| Crystal | Space group | Functional | Total magnetic moment per atom [μ_B/atom] | measured |
|---|---|---|---|---|
| CeAgSn | P63mc | r2SCAN | 0.00 | - |
| MgOs2O6 | P42/mnm | r2SCAN | 0.00 | - |
| YMn4Al8 | I4/mmm | r2SCAN | 0.00 | - |
| Cs2Mn3CrF12 | R-3m | r²SCAN+U | 0.94 | - |
| Ba2VS3F2 | Pnma | r2SCAN | 0.12 | - |
| UPdIn | P-62m | r2SCAN | 0.00 | saturation moment per atom 0.05 μB (Fe2P type, polycrystal, 4.2 K, spontaneous moment) |
| Re2OBr8 | P-1 | r²SCAN+rVV10 | 0.00 | - |
| VFeGe | Ima2 | r2SCAN | 0.00 | - |
| EuCrAmSnO6 | F-43m | r²SCAN+U | 1.00 | - |
| Sr2CaAl | P4mm | r2SCAN | 0.00 | - |
| Sr2MnHfS5 | Cmc21 | r2SCAN | 0.00 | - |
| Ni14PtGe | Amm2 | r2SCAN | 0.60 | - |